First-principles data

Formula & System & Theory & Remark & Gallium-71 quadrupolar coupling C_Q [MHz] \\
\hline
melt-quenched amorphous InGaZnO$_4$ (quench rate 3 K/ps) & Ga atom (bonded to 4 O; 3.93 Å from the defect) at an O vacancy holding one H (charge +1; as H on metal; the missing O was bonded to 1 In, 1 Ga and 2 Zn; nearest metals Zn at 1.8 Å, In at 2.2 Å, Zn at 2.3 Å, Zn at 3.0 Å and Ga at 3.1 Å) & LAK on r²SCAN geometries & such values missed their lab check; a learned potential made the glass & -16.4 \\